First-principles data

formula & space group & functional & r2SCAN phonon thermal conductivity in the a direction at 300 K from Boltzmann transport theory [W/mK] & component of the lattice thermal conductivity tensor along b at 300 K (DFT-r2SCAN, BTE) [W/mK] & phonon thermal conductivity along the c axis at 300 K from r2SCAN Boltzmann transport calculations [W/mK] & Λ50 at 300 K (phonon BTE, r2SCAN) [nm] & isotropic average of the lattice thermal conductivity tensor at 300 K without isotopic disorder (phonon Boltzmann equation, r2SCAN meta-GGA) [W/mK] & Γ_4ph/Γ_total of heat-carrying phonons at 300 K (r2SCAN, BTE) [%] & experiment \\
\hline
zinc telluride ZnTe & No. 216 & r2SCAN+rVV10 & 20.38 & 20.38 & 20.38 & 454.7 & 21.30 & 27.0 & thermal conductivity = 0.18 W/(cm K) (cubic, 300 K) \\
bismuth oxide BiO2 & No. 15 & r2SCAN & 5.09 & 4.08 & 5.47 & 18.1 & 4.60 & 10.2 & - \\
SnGe3Te4 & R3m & r2SCAN+rVV10 & 2.51 & 2.51 & 2.03 & 10.4 & 2.38 & 14.4 & - \\
In5As3S3 & Pmm2 & r2SCAN+rVV10 & 6.33 & 2.32 & 3.33 & 65.4 & 4.01 & 32.5 & - \\